Computed values

| Crystal | Symmetry | Functional | Shear modulus (Hill average) [GPa] | Young's modulus (Hill average) [GPa] | Elastic constant C11 [GPa] | Elastic constant C12 [GPa] | Elastic constant C44 [GPa] | Poisson's ratio (Hill average) |
|---|---|---|---|---|---|---|---|---|
| In3GaAs4 | P-43m | GGA-PBE | 27.93 | 70.87 | 76.19 | 38.43 | 36.33 | 0.269 |